Computed values

compound; symmetry; system; method; calculated E_gap [eV]; measured
Mg2AuAg; Fm-3m; -; vdW-DF-cx; 0.00; -
PdVS2; #187; -; WC; 0.00; -
AlB2N3; P63/mcm; -; r2SCAN+rVV10; 3.54; -
SnMg3STe2Se; #8; -; LDA (VWN); 0.36; -
Zr2RhAu6; C2/m; (001) surface, 6.2 Å film; DFT (PBEsol); 0.00; -
CaSr2O3; #164; -; HSE06 hybrid DFT; 4.87; -
iron monoboride; #63; (100)-oriented surface, d_slab = 4.2 Å; r2SCAN meta-GGA; 0.00; bulk FeB (Pnma): band gap 0 eV (a metal, no gap)
InAg3Ca; #107; (100)-oriented surface, d_slab = 6.2 Å; r2SCAN+SOC; 0.00; -
Zn2La3; #139; (101)-oriented surface, d_slab = 3.7 Å; HSE06 hybrid DFT; 0.00; -
Mg2Zn8Se2Te3S5; Pm; -; DFT-LDA; 1.01; -
CuGeAsSe; R3m; (11-20) surface, 3.9 Å film; vdW-DF2; 0.95; -
Ni3RhSe8; #164; -; HSE06+D3(BJ); 0.00; -